Calculated properties

O interstitial near the amorphous HfO2/amorphous InGaZnO4 interface, 3.8 Å into the amorphous HfO2 from interface 1, bonded to 3 Hf at charge +2, bonded to 1 Ga + 2 Hf + 1 In at charge -2 | HSE06 (remark: one site in one model; the defect moves or rebonds away from this site) | spin-only total magnetic moment of the supercell, charge state 0: 0.00 μB | shortest bond distance from the O atom, to a neighbouring Hf, charge state 0: 2.076 Å | partial charge of the oxygen atom from intrinsic atomic orbitals, charge state 0: -0.80 e
an S vacancy near the interface of amorphous SiO2 on monolayer MoS2, 1.5 Å into the monolayer MoS2 from interface 1, at a site bonded to 3 Mo | HSE06+D3(BJ) (remark: one site in one model) | spin-only total magnetic moment of the supercell, charge state 0: 0.00 μB | closest Mo–Mo distance across the vacancy at charge 0: 3.08 Å
N interstitial near the amorphous HfO2/amorphous InGaZn4O7 interface, 0.6 Å into the amorphous HfO2 from interface 2, bonded to 3 O at charge +5, bonded to 1 Hf + 1 In + 1 O + 1 Zn at charge -1 | HSE06 (remark: one site in one model; its depth differs with its charge) | spin-only total magnetic moment of the supercell, charge state +4: 1 μB | shortest bond distance from the N atom, to a neighbouring O, charge state +4: 1.292 Å | partial charge of the nitrogen atom from intrinsic atomic orbitals, charge state +4: 0.55 e | largest local magnetic moment by Hirshfeld analysis, on N, charge state +4: 0.43 μB
interstitial O near the interface of SiO2 on 4H-SiC(1-100), 0.0 Å into the 4H-SiC from interface 2, bonded to 2 Si at charge +1, bonded to 2 Si at charge -2 | HSE06 (remark: one site in one model; its rebonding leaves an atom further out short of a bond; its depth differs with its charge) | spin-only total magnetic moment of the supercell, charge state -1: 1 μB | shortest bond distance from the O atom, to a neighbouring Si, charge state -1: 1.620 Å | partial charge of the oxygen atom from intrinsic atomic orbitals, charge state -1: -0.90 e | largest local magnetic moment by Hirshfeld analysis, on C, charge state -1: 0.50 μB
Ga interstitial near the amorphous Al2O3/amorphous InGa3Zn2O8 interface, 1.8 Å into the amorphous InGa3Zn2O8 from interface 1, bonded to 4 O at charge +3, bonded to 3 O + 1 Zn at charge +1 | HSE06 (remark: one site in one model) | spin-only total magnetic moment of the supercell, charge state +1: 0.00 μB | shortest bond distance from the Ga atom, to a neighbouring O, charge state +1: 1.906 Å | partial charge of the gallium atom from intrinsic atomic orbitals, charge state +1: 0.32 e
gallium on the silicon site near the interface of Si3N4 on polar-face Al0.25Ga0.75N, 4.0 Å into the amorphous Si3N4 from interface 1, the metal face, (0001), of Al0.25Ga0.75N against Si3N4, at a site bonded to 4 N | HSE06 (remark: one site in one model; its rebonding leaves an atom further out short of a bond) | spin-only total magnetic moment of the supercell, charge state +1: 0.00 μB | shortest bond distance from the Ga atom, to a neighbouring N, charge state +1: 1.842 Å | partial charge of the gallium atom from intrinsic atomic orbitals, charge state +1: 0.90 e
As vacancy with 2 F atoms added near the interface between Al2O3 and cation-terminated In0.5Ga0.5As(001), 2.0 Å into the In0.5Ga0.5As from interface 1, the upper cation-terminated (001) face of In0.5Ga0.5As against Al2O3 | HSE06 (remark: one site in one model) | spin-only total magnetic moment of the supercell, charge state +1: 0.00 μB
arsenic vacancy near the interface between HfO2 and In-terminated InAs(001), 8.1 Å into the InAs from interface 1, the upper cation-terminated (001) face of InAs against HfO2, at a site bonded to 4 In | HSE06 (remark: one site in one model) | spin-only total magnetic moment of the supercell, charge state 0: 1 μB | closest In–In distance across the vacancy at charge 0: 3.21 Å | largest local magnetic moment by Hirshfeld analysis, on In, charge state 0: 0.23 μB
Se-substitutional Pt in freestanding ML InSe | HSE06 (remark: such sites, shapes and spins missed their lab check) | total spin moment, charge state 0: 0.0 μB | nearest-neighbor Pt–In distance in charge state 0: 2.61 Å | atomic charge of Pt by Bader partitioning, total charge 0: -0.70 e | total spin moment, charge state -1: 1 μB | nearest-neighbor Pt–In distance in charge state -1: 2.57 Å | atomic charge of Pt by Bader partitioning, total charge -1: -0.78 e
B≡Ge3 in place of •Ge≡Ge3 near the (001) Ge/GeO2 interface, 0.8 Å into the Ge from interface 1 | HSE06 (remark: one site in one model) | spin-only total magnetic moment of the supercell, charge state -1: 1 μB | shortest bond distance from the B atom, to a neighbouring Ge, charge state -1: 2.029 Å | partial charge of the boron atom from intrinsic atomic orbitals, charge state -1: -0.63 e | largest local magnetic moment by Hirshfeld analysis, on B, charge state -1: 0.43 μB
V_O + Cl near the interface of a-Al2O3 on a-SiO2, 0.6 Å into the amorphous Al2O3 from interface 1 | HSE06 (remark: one site in one model; its depth differs with its charge) | spin-only total magnetic moment of the supercell, charge state -1: 0.00 μB | shortest bond distance from the Cl atom, to a neighbouring Al, charge state -1: 2.308 Å | partial charge of the chlorine atom from intrinsic atomic orbitals, charge state -1: -0.39 e
O_i near the SiO2/Si-strained Si0.5Ge0.5(001) interface, 2.4 Å into the amorphous SiO2 from interface 1, bonded to 2 Si at charge 0, bonded to 2 Si at charge -2 | HSE06 (remark: one site in one model; its depth differs with its charge) | spin-only total magnetic moment of the supercell, charge state -2: 0.00 μB | shortest bond distance from the O atom, to a neighbouring Si, charge state -2: 1.595 Å | partial charge of the oxygen atom from intrinsic atomic orbitals, charge state -2: -0.97 e
near-interface N–H complex (N on the Si site) in Si3N4/Si(001), 4.3 Å into the Si from interface 1 | HSE06 (remark: one site in one model) | spin-only total magnetic moment of the supercell, charge state +1: 1 μB | largest local magnetic moment by Hirshfeld analysis, on Si, charge state +1: 0.45 μB
V_O+Cl near the SiO2/Si0.75Ge0.25(001) interface, with the Si0.75Ge0.25 strained to Si, 0.3 Å into the Si0.75Ge0.25 from interface 1 | HSE06 (remark: one site in one model) | spin-only total magnetic moment of the supercell, charge state -1: 0.00 μB | shortest bond distance from the Cl atom, to a neighbouring Si, charge state -1: 2.210 Å | partial charge of the chlorine atom from intrinsic atomic orbitals, charge state -1: -0.39 e
one Ne atom on free-standing monolayer 1H-MoS2 with a vacancy of one Mo and all its six S neighbours, in its physisorption well | r2SCAN+rVV10 | total spin moment M_s: 6 μB
a Ga vacancy near the interface of Al2O3 on Ga-terminated GaAs(001), 0.1 Å into the GaAs from interface 1, the upper cation-terminated (001) face of GaAs against Al2O3, at a site bonded to 2 As + 3 O | HSE06 (remark: one site in one model) | spin-only total magnetic moment of the supercell, charge state 0: 1 μB | shortest O-As internuclear distance across the vacancy with the defect in charge state 0: 1.76 Å | largest local magnetic moment by Hirshfeld analysis, on As, charge state 0: 0.62 μB
V_O + 2 H near the m-HfO2(001)/a-SiO2 interface, 2.0 Å into the amorphous SiO2 from interface 1 | HSE06 (remark: one site in one model) | spin-only total magnetic moment of the supercell, charge state 0: 0.00 μB
nitrogen on the oxygen site near the interface of SiO2 on polar-face Al0.25Ga0.75N, 5.6 Å into the amorphous SiO2 from interface 1, the metal face, (0001), of Al0.25Ga0.75N against SiO2, at a site bonded to 2 Si | HSE06 (remark: one site in one model) | spin-only total magnetic moment of the supercell, charge state -1: 0.00 μB | shortest bond distance from the N atom, to a neighbouring Si, charge state -1: 1.626 Å | partial charge of the nitrogen atom from intrinsic atomic orbitals, charge state -1: -1.23 e
near-interface V_Ga at HfO2/GaN(0001), 6.1 Å into the GaN from interface 1, the Ga face, (0001), of GaN against HfO2, at a site bonded to 4 N | HSE06 (remark: one site in one model) | spin-only total magnetic moment of the supercell, charge state -1: 2 μB | closest N–N distance across the vacancy at charge -1: 3.44 Å | largest local magnetic moment by Hirshfeld analysis, on N, charge state -1: 0.75 μB
regular Si-Si bond with an added N atom near the SiO2/Si(001) interface, 0.2 Å into the amorphous SiO2 from interface 2 | HSE06 (remark: one site in one model; the defect moves or rebonds away from this site) | spin-only total magnetic moment of the supercell, charge state +1: 0.00 μB | shortest bond distance from the N atom, to a neighbouring Si, charge state +1: 1.707 Å | partial charge of the nitrogen atom from intrinsic atomic orbitals, charge state +1: -1.12 e
oxygen vacancy after N addition in the near-interface region of Al2O3 (amorphous) on In2O3(001) (bixbyite), 1.2 Å into the amorphous Al2O3 from interface 1 | HSE06 (remark: one site in one model; the passivant doesn't stay bonded at the defect) | spin-only total magnetic moment of the supercell, charge state +5: 0.00 μB | shortest bond distance from the N atom, to a neighbouring O, charge state +5: 1.190 Å | partial charge of the nitrogen atom from intrinsic atomic orbitals, charge state +5: 0.36 e
a Si vacancy with added 3 H near the interface of amorphous SiO2 on amorphous InGaZnO4, 1.8 Å into the amorphous SiO2 from interface 1 | HSE06 (remark: one site in one model) | spin-only total magnetic moment of the supercell, charge state +2: 1 μB | largest local magnetic moment by Hirshfeld analysis, on O, charge state +2: 0.54 μB
interstitial H near the interface of amorphous ZrO2 on amorphous Al2O3, 0.3 Å into the amorphous Al2O3 from interface 2, bonded to 1 O at charge +1, bonded to 2 Zr at charge -1 | HSE06 (remark: one site in one model) | spin-only total magnetic moment of the supercell, charge state -1: 0.00 μB | shortest bond distance from the H atom, to a neighbouring Zr, charge state -1: 1.935 Å | partial charge of the hydrogen atom from intrinsic atomic orbitals, charge state -1: -0.25 e
near-interface V_Ga at Al2SiO5/GaN(0001), 4.1 Å into the GaN from interface 2, the N face, (000-1), of GaN against Al2SiO5, at a site bonded to 4 N | HSE06 (remark: one site in one model; the defect moves or rebonds away from this site) | spin-only total magnetic moment of the supercell, charge state +2: 1 μB | closest N–N distance across the vacancy at charge +2: 1.43 Å | largest local magnetic moment by Hirshfeld analysis, on N, charge state +2: 0.58 μB